* Mo3InS3 in P63/m: PET-OMAD-S (machine-learned potential) compression modulus 39 GPa
* Ta4Co7Ge6 in Im-3m: MACE-MPA-0 (machine-learned potential) VRH shear modulus G 101.2 GPa, isotropic Young's modulus in the Voigt–Reuss–Hill (VRH) scheme 259.7 GPa, elastic stiffness coefficient c$_{11}$ 318.1 GPa, elastic stiffness coefficient c$_{12}$ 140.7 GPa, elastic stiffness coefficient c$_{44}$ 110.5 GPa, Poisson's ratio from the Hill-averaged bulk and shear moduli 0.283
* rock-salt ScP in #225: PBE compression modulus 98 GPa
* orthorhombic PNbO$_4$ in #65: WC (remark: doubtful) density of states within about 0.2 eV of the Fermi energy 0.064 states/eV per atom